Q: What does optB88-vdW//r2SCAN+rVV10 give for the reaction C2H3O2* + N2H4 → AcOH + NHNH2* at a full inhibitor layer of acetic acid (bound by AcOH + OH* → C2H3O2* + H2O; 0.7 per nm²) on amorphous SiO2 with a methylated surface, used as a model of SiOCH, having 2.8 Si-CH3 and 1.4 OH per square nanometer (surface cell area 1.45 nm²) (remark: r2SCAN+rVV10 missed its lab check on layers' densities and losses; one patch of a glass that a learned potential made; the slab may have a lower form)?
A: The energy change of reaction from isolated reactants to adsorbed products is -0.15 eV, the ΔE_rxn (separated reactants → separated products) is 0.41 eV and the gaseous product desorption energy is 0.56 eV.

Q: What does optB88-vdW//r2SCAN+rVV10 give for the reaction Ru(dmbd)(CO)3 → Ru(dmbd)(CO)2* + CO (Ru(dmbd)(CO)3 = tricarbonyl(2,3-dimethylbutadiene)ruthenium) on amorphous Al2O3 with no terminating surface groups (surface cell area 1.11 nm²) (remark: not checked against measurements; one patch of a glass that a learned potential made)?
A: The energy change of reaction from isolated reactants to adsorbed products is -0.33 eV, the ΔE_rxn (separated reactants → separated products) is 0.07 eV and the gaseous product desorption energy is 0.41 eV.

Q: What does RPBE//r2SCAN+rVV10 give for the reaction C4H11Si* → C4H9* + H2Si* at a full inhibitor layer of butylsilane (bound by SiH3(nBu) → SiC4H11* + ½ H2; 4.7 per nm²) on bare W(110) (1.48 nm² cell) (remark: r2SCAN+rVV10 missed its lab check on layers' densities and losses; the products may lie far above their lowest places)?
A: The reaction energy excluding product desorption is 2.06 eV.

Task: estimate the r2SCAN+rVV10 result for the reaction Si-H* + MoCl5 → Si-MoCl4* + HCl on Si(100)-(2×1), with one OH and one H on each dimer, and every OH on the same side of the row (1.18 nm² cell) (remark: not checked against measurements).
Answer: energy change of reaction from isolated reactants to adsorbed products -0.51 eV and ΔE_rxn (separated reactants → separated products) -0.51 eV

Q: What does ωB97M-V//r2SCAN+rVV10 give for the reaction [C4H9S]* + ZnEt2 → Et* + [C4H9S]ZnEt (ZnEt2 = diethylzinc) at a full inhibitor layer of butanethiol (bound by BuSH + OH* → C4H9S* + H2O; 3.3 per nm²) on amorphous HfO2 surface with an OH density of 6.7 nm⁻² (surface cell area 1.19 nm²) (remark: not checked against measurements; in the adsorbed product the ligand only bridges to the surface; one patch of a glass that a learned potential made)?
A: The energy change of reaction from isolated reactants to adsorbed products is -0.32 eV.

Q: What does r2SCAN+rVV10 give for the reaction [C4H9S]* + SiH3(NSi2H6) → NSi2H6* + [C4H9S]SiH3 at a full inhibitor layer of butanethiol (bound by BuSH → C4H9S* + ½ H2; 6.1 per nm²), less one molecule per cell, on bare Cu(111) (1.48 nm² cell) (remark: not checked against measurements; other bonds change too)?
A: The ΔE_rxn (separated reactants → separated products) is 1.86 eV.

Task: estimate the optB88-vdW//r2SCAN+rVV10 result for the reaction Hf(MeCp)2Me2 → C14H19Hf* + H* (by C-H scission, with the H going to the surface's N; Hf(MeCp)2Me2 = dimethylbis(methylcyclopentadienyl)hafnium) on pristine TiN(100) (surface cell area 1.78 nm²) (remark: not checked against measurements).
Answer: energy change of reaction from isolated reactants to adsorbed products -0.15 eV

Q: What does r2SCAN+rVV10 give for the reaction C6H17N2Si* → CH2* + C5H15N2Si* at a full inhibitor layer of bis(dimethylamino)dimethylsilane (bound by SiMe2(NMe2)2 → SiC6H17N2* + ½ H2; 1.9 per nm²) on bare Ru(0001) (1.57 nm² cell) (remark: this method missed its lab check on layers' densities and losses; the products may lie far above their lowest places)?
A: The reaction energy excluding product desorption is -0.36 eV.